formula  space group  case  observed  theory  remark  mean electron mass [m_e]
CdZnTe2  P3m1  -  -  mBJ  -  0.16
CaZn₃O₄  #38  -  -  r2SCAN  -  0.26
Sn4S7Se  Pm  -  -  PBE+D3(BJ)  doubtful  0.53
Ba₃ZnP₂Te  #123  -  -  revTPSS  doubtful: the gap is so narrow that the bands may be inverted  0.34
In₂Ga₆Se₅S₃  #156  -  -  PBEsol+D3(BJ)  -  0.12
Sr₂HfSnO₆  #127  -  -  PBE  -  0.36
Li2TaNbO6  R-3  -  -  LAK  -  0.67
Mg3Al2O6  R3m  +1.6% biaxial strain in the (0001) plane, other dimensions held  -  r2SCAN+D4  -  0.35
BP  #187  +1% biaxial strain in the (0001) plane  unstrained BP (zincblende, F-43m): electron mass = 0.67 m_e (300 K)  LDA (VWN)  -  0.33
cubic perovskite CaHfO3  Pm-3m  at 6 GPa  -  WC  -  0.48
HfSSe  #156  -  -  LDA  -  0.46
Hf₂ZrGeO₈  #10  -  -  PBEsol  -  0.55
corundum-type In2O3  R-3c  -3% uniaxial strain along [0001]  unstrained In2O3 (Ia-3): electron mass = 0.3 m_e (crystalline)  PBEsol  -  0.16
CsRbClI  P4mm  -  -  r2SCAN  -  0.39
HfZr₂S₆  #164  +2.25% shear strain between [1-100] and [11-20]  -  rev-vdW-DF2  doubtful  0.56
AlN  -  at 3 GPa  -  LDA  -  0.31